PBEsol gives SnMo₂N (R3m) a basal-plane ρλ of 9.528 10⁻¹⁶ Ω m².